amorphous In-Ga-Zn-O (In:Ga:Zn = 5:1:6), Zn atom (neighbours O at 1.93, 1.93 and 1.95 Å; H at 1.68 Å; nearest metal In at 3.15 Å; 1.68 Å from the defect) at interstitial H (charge -1; as H on metal; nearest metals Zn at 1.7 Å, In at 1.9 Å, Zn at 2.2 Å, Zn at 3.3 Å and In at 3.5 Å) by r²SCAN ΔSCF (remark: not checked against measurements; a learned potential made the glass; usually not the lowest form at this charge; without the cell's charged background, about 0.2 eV higher per unit of positive charge) → ΔBE(Zn 2p) relative to the Zn mean in the defect-free film -0.17 eV
amorphous In-Ga-Zn-O (In:Ga:Zn = 3:2:1), Zn atom (with a share of the trapped electrons; neighbours O at 1.91, 1.97 and 2.06 Å; nearest metal Ga at 2.52 Å; 2.91 Å from the defect) at interstitial H (charge -1; as a hydroxyl; nearest metals Ga at 2.4 Å, In at 2.8 Å, Zn at 2.9 Å, Zn at 3.0 Å and Ga at 3.6 Å) by LAK ΔSCF on r²SCAN geometries (remark: not checked against measurements; a learned potential made the glass; it may ionize in a larger cell; metals trap two of the electrons, and in HSE06 such forms are almost never as stable as charge +1; includes a lasting rearrangement of the glass; without the cell's charged background, about 0.2 eV higher per unit of positive charge) → ΔBE(Zn 2p) relative to the Zn mean in the defect-free film -0.44 eV